Computed values

GaAl3B2As4P2 [Cm] by WC (remark: doubtful: it includes the strain energy of another functional's geometry) => excess enthalpy over a mechanical mixture of Cm GaAl3B2P6 and Cm GaAl3B2As6 2.767 meV per atom